First-principles data

## alpha-quartz SiO2 [P3221], P on Si's site next to P on Si's site, charge +1, spin 1/2, about C1 symmetry, nucleus: O with 1 P at 1.55 Å and 1 Si at 1.67 Å, 4.24 Å from the atom with the most spin
HSE06 results
remark: this charge is never the stable one
isotropic part of the ¹⁷O hyperfine tensor: -5.83 MHz
¹⁷O dipolar hyperfine coupling T (A∥ = a_iso + 2T): -3.03 MHz
¹⁷O quadrupole coupling constant: -6.94 MHz
asymmetry of the EFG tensor: 0.29
integrated spin magnetization in the atom's Voronoi volume: 0.016 electrons
Ns↑ − Ns↓ in the atom's PAW sphere: 0.001 electrons

## monoclinic HfO2, Nb(Hf) defect, charge -1, spin 1, about C1 symmetry, nucleus: O with 3 Hf at 2.11 to 2.21 Å and 1 Nb at 2.26 Å, 2.26 Å from the atom with the most spin
DD-PBE0 on HSE06 geometries results
isotropic part of the ¹⁷O hyperfine tensor: 1.57 MHz
¹⁷O dipolar hyperfine coupling T (A∥ = a_iso + 2T): 1.01 MHz
¹⁷O quadrupole coupling constant: -1.04 MHz
integrated spin magnetization in the atom's Voronoi volume: 0.047 electrons